Ga6AlAsSb6 [No. 44], -1% axial strain in the [100] direction | SG4 | ΔE vs. the undeformed cell 0.788 meV atom⁻¹ | tension-positive uniaxial stress -0.861 GPa
LaCuO2 [P63/mmc], -0.5% biaxial strain in the (0001) plane | AM05 | ΔE vs. the undeformed cell 0.485 meV atom⁻¹ | half-trace of the in-plane stress tensor (compression negative) -0.874 GPa
orthorhombic LaYO3 [Pnma], -2.4% biaxial strain in the (001) plane | GGA-PBEsol | ΔE vs. the undeformed cell 12.92 meV atom⁻¹ | half-trace of the in-plane stress tensor (compression negative) -5.923 GPa
CdZn2S3 [No. 156], ε_biax = +2.4% in the (11-20) plane | Stillinger-Weber (force field) | ΔE vs. the undeformed cell 9.742 meV atom⁻¹ | half-trace of the in-plane stress tensor (compression negative) 2.875 GPa
full-Heusler TiFe2Sn, +3.6% shear, axes [001] and [110] | MACE-MPA-0 (machine-learned potential) | ΔE vs. the undeformed cell 5.859 meV atom⁻¹ | shear stress 3.796 GPa
NaCaLaBr6 [No. 143], ε_biax = -0.75% in the (11-20) plane | PET-OMat-S (machine-learned potential) | ΔE vs. the undeformed cell 0.440 meV atom⁻¹ | half-trace of the in-plane stress tensor (compression negative) -0.330 GPa
wurtzite ZnO [P63mc], +0.8% biaxial strain in the (11-20) plane | Tersoff (force field) | ΔE vs. the undeformed cell 1.130 meV atom⁻¹ | half-trace of the in-plane stress tensor (compression negative) 2.008 GPa
Li2Ga2S3Se [No. 5], +6.75% shear, axes [001] and [010] | SevenNet-0 (machine-learned potential) | ΔE vs. the undeformed cell 6.310 meV atom⁻¹ | shear stress 1.403 GPa